Calculated properties

At the RPBE level, N diffusion along the Σ17 (410)[001] symmetric tilt grain boundary in fcc Cu (remark: the same calculation in r2SCAN missed its lab check) shows a [001] diffusion activation energy, migration plus any defect formation of 0.48 eV, a [1-40] diffusion activation energy, migration plus any defect formation of 1.24 eV, an activation energy in the easiest direction minus the bulk value of -0.38 eV and an activation energy in the easiest direction minus the bulk value, plus the segregation energy of -1.22 eV. At the GGA-PBEsol level, lattice diffusion of La in Rh (remark: the same calculation in r2SCAN missed its lab check) shows an overall diffusion activation energy (migration plus any defect formation) of 3.06 eV.